Simulation summary

According to r²SCAN+U, SrPu(PO4)2 [#12] has an energy above hull of 11 meV/atom and a density of 5.07 g/cm³.

At the r2SCAN level, Hf4SnPN2 [#187] shows a formation energy of -1.32 eV/atom.

At the r²SCAN+rVV10 level, Rb3Bi2ScS6 [#12] shows an electron density of states mass of 0.97 m_e, an effective density of conduction states at 300 K of 2.4e+19 per cm³, a distance to the next conduction band of 0.62 eV, a hole mass of 0.85 m_e, a hole density of states mass of 4.1 m_e and an effective density of valence states at 300 K of 2.1e+20 per cm³.

At the r2SCAN level, ordered Hf0.5Ti0.5As [#186] shows a mean interband ε2 from 800 to 2500 nm of 37.